Computed values

Ba6Sr2RhPd in Fm-3m by r2SCAN (remark: metallic, and in good metals electrons carry most of the heat) → bulk over shear modulus 1.61, longitudinal sound speed 2.62 km/s, transverse sound speed 1.53 km/s, mean sound speed 1.69 km/s, Debye temperature 136 K, minimum lattice thermal conductivity 0.23 W/(m K)
Sr2CoSnO6 in P4/mmm by r²SCAN+U (remark: metallic, and in good metals electrons carry most of the heat) → bulk over shear modulus 1.69, longitudinal sound speed 6.92 km/s, transverse sound speed 3.98 km/s, mean sound speed 4.42 km/s, Debye temperature 569 K, minimum lattice thermal conductivity 1.5 W/(m K)
NiIr3 in I4/mmm by r2SCAN (remark: metallic, and in good metals electrons carry most of the heat) → bulk over shear modulus 1.88, longitudinal sound speed 5.35 km/s, transverse sound speed 2.98 km/s, mean sound speed 3.32 km/s, Debye temperature 416 K, minimum lattice thermal conductivity 1.1 W/(m K)
C28H22Cd3O20P4 in P-1 by r²SCAN+rVV10 → bulk over shear modulus 2.07, longitudinal sound speed 4.10 km/s, transverse sound speed 2.22 km/s, mean sound speed 2.48 km/s, Debye temperature 339 K, minimum lattice thermal conductivity 1.0 W/(m K)
La6Zn23 in Fm-3m by r2SCAN (remark: metallic, and in good metals electrons carry most of the heat) → bulk over shear modulus 1.79, longitudinal sound speed 4.04 km/s, transverse sound speed 2.28 km/s, mean sound speed 2.54 km/s, Debye temperature 284 K, minimum lattice thermal conductivity 0.67 W/(m K)
BaIn2Se4 in Cccm by r²SCAN+rVV10 → bulk over shear modulus 1.81, longitudinal sound speed 3.18 km/s, transverse sound speed 1.80 km/s, mean sound speed 2.00 km/s, Debye temperature 189 K, minimum lattice thermal conductivity 0.38 W/(m K)
KNaEuTaO5 in P4/nmm by r2SCAN → bulk over shear modulus 1.98, longitudinal sound speed 4.85 km/s, transverse sound speed 2.66 km/s, mean sound speed 2.97 km/s, Debye temperature 360 K, minimum lattice thermal conductivity 0.94 W/(m K)
RhIr4Ga5 in P4/mmm by r2SCAN (remark: metallic, and in good metals electrons carry most of the heat) → bulk over shear modulus 3.29, longitudinal sound speed 4.79 km/s, transverse sound speed 2.23 km/s, mean sound speed 2.51 km/s, Debye temperature 311 K, minimum lattice thermal conductivity 0.89 W/(m K)
MnFePt2 in P4/mmm by r2SCAN (remark: metallic, and in good metals electrons carry most of the heat) → bulk over shear modulus 2.08, longitudinal sound speed 4.70 km/s, transverse sound speed 2.55 km/s, mean sound speed 2.84 km/s, Debye temperature 349 K, minimum lattice thermal conductivity 0.93 W/(m K)
InBi3 in C222 by r²SCAN+rVV10 (remark: metallic, and in good metals electrons carry most of the heat) → bulk over shear modulus 6.26, longitudinal sound speed 2.50 km/s, transverse sound speed 0.91 km/s, mean sound speed 1.03 km/s, Debye temperature 97 K, minimum lattice thermal conductivity 0.24 W/(m K)
YCuZn in P-6m2 by r2SCAN (remark: metallic, and in good metals electrons carry most of the heat) → bulk over shear modulus 3.12, longitudinal sound speed 4.27 km/s, transverse sound speed 2.03 km/s, mean sound speed 2.28 km/s, Debye temperature 253 K, minimum lattice thermal conductivity 0.65 W/(m K)
V2NiIr9 in P4/mmm by r2SCAN (remark: metallic, and in good metals electrons carry most of the heat) → bulk over shear modulus 1.68, longitudinal sound speed 5.61 km/s, transverse sound speed 3.23 km/s, mean sound speed 3.59 km/s, Debye temperature 446 K, minimum lattice thermal conductivity 1.2 W/(m K)